Computed values

HISS predicts that the (11-20) surface of Li2ZrF6 in P-31m (7.5 Å film) has a VBM depth below vacuum of 10.0 eV.
r2SCAN+rVV10 gives a (11-20) slab of TiCoAl<sub>2</sub> in R-3m, #166 (slab thickness = 8.3 Å) a net magnetization of 0.5 Bohr magnetons per atom.